DFT results

The (010) surface of Ga2AlAs3 in Imm2 (6.1 Å film) was studied in DFT-PBE, where its surface energy equals 0.6 J/m². Within r2SCAN+SOC, the (11-20) surface plane of AlAg in No. 166 (film 10.4 angstroms in thickness) (remark: doubtful: it includes the strain energy of another functional's geometry) is found to have a surface energy of 0.9 J/m². Within DFT-PBEsol, the (100) surface plane of GaIn2NSb2 in No. 119 (film 6.1 angstroms in thickness) (remark: doubtful: the cell's symmetry or starting geometry may have kept it from a lower structure) is found to have a surface energy of 0.5 J/m². The (100) surface of TiVO4 in P-421m (9.1 Å film) was studied in DFT-PBEsol, where its surface energy equals 0.7 J/m². Within DFT-PBE, the (100) surface plane of NiPdFeMn in No. 40 (film 4.3 angstroms in thickness) is found to have a surface energy of 1.5 J/m². The (110) surface plane of InYN2 in No. 123 (film 9.5 angstroms in thickness) was studied in DFT-PBEsol, where its surface energy equals 0.9 J/m². The (0001) surface plane of β-Si3N4 (film 7.3 angstroms in thickness) was studied in PBE+D3(BJ) (remark: doubtful: it includes the strain energy of another functional's geometry), where its surface energy equals 3.1 J/m². Experimentally, Si3N4 (phase not stated) has a mean surface energy of 1.8 J/m² (clean powder). Within SevenNet-0 (machine-learned potential), the (0001) surface of ilmenite-type ZnSnO3 in R-3 (19.1 Å film) is found to have a surface energy of 0.3 J/m². The (110) surface plane of ZrTi3CrN5 in No. 107 (film 4.3 angstroms in thickness) was studied in DFT-PBEsol, where its surface energy equals 1.4 J/m². Within DFT (r2SCAN), the (11-20) surface plane of Mg2PCl in No. 187 (film 9.0 angstroms in thickness) is found to have a surface energy of 0.2 J/m². Within MACE-MPA-0 (machine-learned potential), the (10-10) surface plane of AlNi in No. 166 (film 3.9 angstroms in thickness) is found to have a surface energy of 1.6 J/m². The (100) surface plane of rutile TiO2 (film 9.2 angstroms in thickness) was studied in SevenNet-0+D3(BJ) (machine-learned potential), where its surface energy equals 1.0 J/m². In experiments on TiO2 (rutile, P42/mnm), the mean surface energy is 2.2 J/m² (calorimetry). The (010) surface plane of CdCaS2O8 in No. 38 (film 3.5 angstroms in thickness) was studied in PET-OMAD-S (machine-learned potential), where its surface energy equals 0.4 J/m². The (11-20) surface plane of InCdScO4 in No. 160 (film 6.8 angstroms in thickness) was studied in DFT (r2SCAN), where its surface energy equals 1.1 J/m². The (110) surface of cubic KBH4 in F-43m (7.1 Å film) was studied in PET-MAD-S 1.6 (machine-learned potential), where its surface energy equals 0.3 J/m². The (10-11) surface plane of Co6NbGe6 in No. 191 (film 11.2 angstroms in thickness) was studied in DFT-PBEsol, where its surface energy equals 1.8 J/m². Within DFT (r2SCAN), the (110) surface plane of Cs2BrI in No. 123 (film 15.5 angstroms in thickness) is found to have a surface energy of 0.1 J/m². The (100) surface of NiPt in C2/m (13.1 Å film) was studied in MEAM (force field), where its surface energy equals 1.7 J/m². Within DFT-PBEsol, the (11-20) surface of PdNi in R-3m (6.6 Å film) is found to have a surface energy of 2.1 J/m². The (001) surface plane of SnOS in No. 198 (film 11.5 angstroms in thickness) was studied in DFT-PBEsol, where its surface energy equals 0.7 J/m². Within PET-OMAD-S (machine-learned potential), the (110) surface plane of TiZrSi4 in No. 22 (film 4.3 angstroms in thickness) (remark: doubtful: the cells may differ in a second way, such as a distortion that only some of them made, so their differences needn't come from the stated change) is found to have a surface energy of 2.0 J/m². Within DFT (r2SCAN), the (110) surface plane of Sr2SeS in No. 123 (film 15.5 angstroms in thickness) is found to have a surface energy of 0.4 J/m². Within MACE-MPA-0 (machine-learned potential), the (10-10) surface plane of LiC6 in No. 191 (film 3.7 angstroms in thickness) is found to have a surface energy of 3.5 J/m². The (010) surface plane of NiFe4 in No. 69 (film 7.8 angstroms in thickness) was studied in DFT-PBEsol, where its surface energy equals 2.7 J/m².